Computed values

monoclinic HfTi3Br10I2 (space group Cm) by r2SCAN (remark: doubtful) => magnetic moment 0.12 μB/atom
orthorhombic MgVO3 (space group Cmcm), (010) slab, slab thickness = 5.1 Å by HSE06 => magnetic moment 0.20 μB/atom
tetragonal Sc4FeCo3 (space group I4/mmm), (100) slab, slab thickness = 10.8 Å by r2SCAN+rVV10 => magnetic moment 0.33 μB/atom
tetragonal MnCo5 (space group P4/mmm) by TASK (remark: doubtful) => magnetic moment 2.07 μB/atom
rhombohedral CoPd3Ni3 (space group R3m) by PBEsol => magnetic moment 0.65 μB/atom
monoclinic Sc2V2O7 (space group C2/m), (010) slab, slab thickness = 4.4 Å by HISS => magnetic moment 0.18 μB/atom
hexagonal perovskite RbCoCl3 (space group P63/mmc), (11-20) surface, 13.8 Å film by r2SCAN+rVV10 => magnetic moment 0.60 μB/atom
Sc3CoCu2 (space group Cmmm), (010) surface, 20.2 Å film by HSE06 => magnetic moment 0.02 μB/atom
tetragonal Co4MnAlGa2 (space group P4/mmm) by HSE06 => magnetic moment 0.96 μB/atom
Ti2CoAl (space group R3m), (11-20) surface, 4.3 Å film by PBEsol => magnetic moment 0.16 μB/atom
MoIr2Co (space group I4/mmm), (100) surface, 7.6 Å film by r2SCAN+rVV10 => magnetic moment 0.49 μB/atom
rhombohedral Cr2AlC (space group R-3m), (11-20) slab, slab thickness = 5.6 Å by PBEsol => magnetic moment 0.76 μB/atom
tetragonal TiNi3Al4 (space group I4/mmm), (100) slab, slab thickness = 5.8 Å by PBEsol => magnetic moment 0.00 μB/atom
tetragonal ScMnRuSi2 (space group I-4m2), (100) slab, slab thickness = 5.8 Å by r2SCAN => magnetic moment 0.66 μB/atom
orthorhombic GdSi (space group Pnma), (010) slab, slab thickness = 3.8 Å by HISS => magnetic moment 3.50 μB/atom
tetragonal Fe8Si (space group I4/mmm), (101) slab, slab thickness = 12.5 Å by PBEsol => magnetic moment 1.98 μB/atom